Computed values

r2SCAN predicts that 4H-copper [P6<sub>3</sub>/mmc, hexagonal] has a ΔE<sub>f</sub> of 0.0 eV/atom. r2SCAN gives SrAg2GaSi [I4mm] a ΔE<sub>f</sub> of -0.3 eV/atom. r2SCAN+U gives Mg<sub>30</sub>NbVO<sub>32</sub> [P4/mmm, tetragonal] a ΔE<sub>f</sub> of -2.9 eV/atom. r2SCAN predicts that Mg<sub>16</sub>ZnAl<sub>12</sub> [Cm, monoclinic] has a ΔE<sub>f</sub> of 0.0 eV/atom. r2SCAN+U predicts that MgFeTi(PO4)3 [R3c] has a ΔE<sub>f</sub> of -2.7 eV/atom. r2SCAN predicts that Y(SeO<sub>3</sub>)F [P-1, triclinic] has a ΔE<sub>f</sub> of -2.6 eV/atom. r2SCAN+rVV10 predicts that C<sub>8</sub>H<sub>16</sub>Cl<sub>5</sub>NbO<sub>2</sub> [P-1, triclinic] has a ΔE<sub>f</sub> of -0.5 eV/atom. r2SCAN+rVV10 predicts that Sc<sub>2</sub>ZrTe<sub>4</sub> [C2/m, monoclinic] has a ΔE<sub>f</sub> of -1.3 eV/atom.